Simulation summary

Formula  Symmetry  System  Functional  Remark  Result
Ag2CuSnS4  I-4  -  DFT-PBEsol  -  density of states within about 0.4 eV of the Fermi level 0.525 states/eV per atom
Pt5Ni3Cu8  C2/m  -  DFT-PBEsol  -  density of states within about 0.4 eV of the Fermi level 0.783 states/eV per atom
In3NPSb  Cm  neutral In vacancy (site 6 of 6), cell size N_atoms = 36  DFT-r2SCAN  -  density of states within about 0.4 eV of the Fermi level 0.225 states/eV per atom
Fe4PtPd2Ni3  P4mm  -  DFT-r2SCAN  -  density of states within about 0.4 eV of the Fermi level 0.773 states/eV per atom; spin polarisation near the Fermi level -56.56 %; largest spin moment on one atom 3.202 μB
Ba6Cu3Al2Ga19  P1  close pair  DFT-HSE06  doubtful  density of states within about 0.4 eV of the Fermi level 0.287 states/eV per atom
Y3PdZn3Si2  P31m  neutral Si vacancy, 27-atom cell  DFT-HSE06  -  density of states within about 0.4 eV of the Fermi level 0.342 states/eV per atom
4Hb-tantalum(IV) sulfide  -  Te incorporated on the S sublattice (site 1 of 2), 1 of 24 replaced  HSE06+D3(BJ)  -  density of states within about 0.4 eV of the Fermi level 0.406 states/eV per atom
Ag4In  I4/m  Li incorporated on the Ag sublattice, 6.25% Li doping  DFT-PBEsol  doubtful  density of states within about 0.4 eV of the Fermi level 0.266 states/eV per atom
Sr2Pt3AgAl4  P-4m2  La incorporated on the Sr sublattice, 1 of 8 replaced  r2SCAN+SOC  -  density of states within about 0.4 eV of the Fermi level 0.524 states/eV per atom
CaAg5In  I-4m2  -  r2SCAN+SOC  -  density of states within about 0.4 eV of the Fermi level 0.365 states/eV per atom
Hf2W2C3Si  P6_3/mmc  Nb incorporated on the W sublattice, 25% Nb doping  DFT-HSE06  -  density of states within about 0.4 eV of the Fermi level 0.273 states/eV per atom
CoNiAs  F-43m  Pd substituting for Co, 1 in 8  rev-vdW-DF2  -  density of states within about 0.4 eV of the Fermi level 0.749 states/eV per atom